La₄Se₅Y (001) [I4/m] (9.0 Å thick film) was studied in DFT-LDA, where its WF equals 2.71 eV.

La₄Se₅Sr (110) [I4/mmm] (12.1 Å thick film) was studied in BEEF-vdW, where its WF equals 2.65 eV.

A (001)-oriented film of InPtSr (film thickness ~14 Å, plane indexed on the ordered lattice, Cu replacing the outermost Pt atoms) was studied in r2SCAN meta-GGA, where its WF equals 3.39 eV.

Within MVS, a (001)-oriented film of CoCr₂Te₄ (ca. 12 Å thick, in the ordered crystal's own setting) is found to have a WF of 4.89 eV.

Within r2SCAN meta-GGA, the (10-10) surface of Sc3Pd2Zn3 [P-62m] (11.9 Å film) is found to have a WF of 3.46 eV.

InPt₈ (001) [I4/mmm] (7.9 Å thick film) was studied in mBEEF, where its WF equals 5.57 eV.

Within GAM, a (100)-oriented film of Ca₂SrZn₂ (ca. 9 Å thick, in the ordered crystal's own setting) is found to have a WF of 2.75 eV.

Within r2SCAN meta-GGA, a (110)-oriented film of HfPbPt (roughly 11 Å in thickness, outermost Pb sites occupied by Ge) is found to have a WF of 4.15 eV.

Within TASK, the (110) surface of PtGaAl4 [I41/amd] (6.3 Å film) is found to have a WF of 4.55 eV.

The (110) surface of TiCo2Al2 [I4mm] (11.9 Å film) was studied in r2SCAN meta-GGA, where its WF equals 4.53 eV.

Within r2SCAN meta-GGA, N₃Ti₄ (11-20) [R-3m] (5.9 Å thick film) is found to have a WF of 3.08 eV.

Au₂Sb₂Sn (10-11) [R-3m] (10.6 Å thick film) was studied in r2SCAN+D3(BJ), where its WF equals 4.66 eV.